First-principles data

| formula | space group | case | method | heat of formation [eV/atom] | measured |
|---|---|---|---|---|---|
| MgIrO4 | P2/c | - | DFT (r2SCAN) | -1.46 | - |
| tetragonal intermetallic SrZnBi2 | I4/mmm | - | DFT (PBEsol) | -0.46 | - |
| orthorhombic rubidium gold germanide Rb3AuGe4 | Pmmn | - | DFT (r2SCAN) | -0.32 | - |
| Y7In3N2 | Cmmm | - | DFT (PBEsol) | -0.99 | - |
| hexagonal HoK3O7Si2 | P6_3/mcm | - | PBE0 | -2.82 | - |
| Nd3In4Ge | I4/mcm | no spin | DFT (r2SCAN) | -0.71 | - |
| Nb6Co16Ge7 | Fm-3m | - | DFT (r2SCAN) | -0.21 | - |
| SrB4O7 | Pmn21 | - | r2SCAN0 | -2.88 | formation enthalpy = -3332.6 kJ/mol (orthorhombic, 298 K) |